First-principles data

A neutral Ge vacancy (site 5 of 11) in trigonal Ge11Si [No. 156] (48-atom cell) was studied in PBE0 (remark: doubtful: the moment doesn't fit the electron count, so bands are partly filled on this k-mesh), where its calculated gap between filled and empty levels equals 0.000 eV, its net spin moment of the cell equals 0.997 μB and its largest spin moment on one atom equals 0.227 μB.